Computed values

Si, complex formed by the silicon self-interstitial and arsenic at a substitutional site, in its lowest form at each charge by DD-r2SCAN -> lowest eigenvalue of the elastic dipole tensor in charge state +1, with the Fermi level at the VBM (positive for lattice expansion) 5.4 eV, intermediate principal value of the force dipole tensor (elastic dipole, positive for dilation of the crystal) in the +1 charge state, EF at the valence band top 7.9 eV, elastic dipole tensor, max. principal value (q = +1, EF at VBM, > 0 for expansion) 18.5 eV
isolated neutral Be–K diatomic system, lowest electronic state found, spin-unrestricted by scalar-relativistic ωB97M-V (remark: unlike r2SCAN's) -> difference between the numbers of majority- and minority-spin electrons at 0.7 Å 1, difference between the numbers of majority- and minority-spin electrons at 1.1 Å 1, difference between the numbers of majority- and minority-spin electrons at 1.2 Å 1, difference between the numbers of majority- and minority-spin electrons at 1.3 Å 1, difference between the numbers of majority- and minority-spin electrons at 1.4 Å 1, difference between the numbers of majority- and minority-spin electrons at 1.5 Å 1